Simulation summary

Formula & Space group & Method & Remark & Formation energy per atom [eV atom⁻¹] \\
\hline
Co2N & No. 58 & SevenNet-l3i5 (machine-learned potential) & - & 0.01 \\
Ba2PtF6 & No. 139 & DFT (PBEsol) & doubtful: a missing or small moment may come from starting with too little spin, or none & -2.78 \\
WZnO2 & No. 166 & RPA@r²SCAN & - & -1.22 \\
ordered CdS0.375Se0.5Te0.125 & No. 123 & DFT (LDA) & - & -0.50 \\